DFT results

## Cs₆FeZnCl₁₀ (I-42m, no. 121)
PBEsol results
formation energy: -1.7 eV per atom

## PtCuTe₂ (P4/mmm, no. 123)
PET-OMat-S (machine-learned potential) results
formation energy: -0.1 eV per atom

## CoNi₂Ge₆ (P-3m1, no. 164)
TPSS results
remark: doubtful: it includes the strain energy of another functional's geometry
formation energy: -0.2 eV per atom

## Zr₂Ag (I4/mmm, no. 139)
r2SCAN results
remark: doubtful: it includes the strain energy of another functional's geometry
formation energy: -0.1 eV per atom